Simulation summary

| Formula | Symmetry | Case | Functional | Remark | Surface energy [J/m²] |
|---|---|---|---|---|---|
| CoSc₂Mg (110) surface | P4/mmm | thickness t = 8.8 Å | WC | doubtful: it includes the strain energy of another functional's geometry | 1.3 |
| LuFrS₂ (112̄0) surface | R3̄m | thickness t = 6.0 Å | sX-LDA | doubtful: it includes the strain energy of another functional's geometry | 0.7 |
| Ga₂Co₃Ge₂ (100) surface | Immm | thickness t = 9.7 Å | DFT-HSE06 | doubtful: it includes the strain energy of another functional's geometry | 1.4 |
| Sc₄La₂Ge₃O₂ (101) surface | I4/mmm | thickness t = 12.6 Å | DFT (LDA) | doubtful: it includes the strain energy of another functional's geometry | 1.4 |
| In₂Pd (111) surface | Fm3̄m | thickness t = 11.0 Å | TM | doubtful: it includes the strain energy of another functional's geometry | 1.0 |
| chalcopyrite InAgSe₂ (110) surface | - | thickness t = 8.6 Å | PET-OMat-S+D3(BJ) (machine-learned potential) | - | 0.5 |
| layered perovskite RuSr₂O₄ (100) surface | I4/mmm | thickness t = 3.8 Å | HISS+SOC | doubtful: it includes the strain energy of another functional's geometry | 0.9 |
| α-MoB₂ (112̄0) surface | - | thickness t = 4.5 Å | PET-OMAD-S (machine-learned potential) | - | 2.5 |
| Rh₃Ta₂ (010) surface | Fdd2 | thickness t = 6.6 Å | r2SCAN+SOC | - | 2.9 |
| ThCr2Si2-type Ir₂GdSi₂ (100) surface | - | thickness t = 4.0 Å | PBEsol+SOC | not the ground state | 2.2 |
| AgTeSe₄ (110) surface | P2/c | thickness t = 11.9 Å | DFT-PBEsol | - | 0.1 |
| KAsF₆ (001) surface | C2/m | thickness t = 8.4 Å | DFT (LDA) | doubtful: it includes the strain energy of another functional's geometry | 0.1 |
| Cu₂Pd₃ (110) surface | P4/mmm | thickness t = 7.7 Å | HSEsol | doubtful: it includes the strain energy of another functional's geometry | 1.7 |
| Nb₄N₅ (100) surface | I4/m | thickness t = 6.8 Å | DFT-PBEsol | - | 2.0 |
| TaLi₃O₄ (010) surface | C2/m | thickness t = 7.6 Å | SevenNet-l3i5 (machine-learned potential) | - | 1.4 |
| CoMoGe (001) surface | Pnma | thickness t = 6.9 Å | SevenNet-l3i5 (machine-learned potential) | - | 2.0 |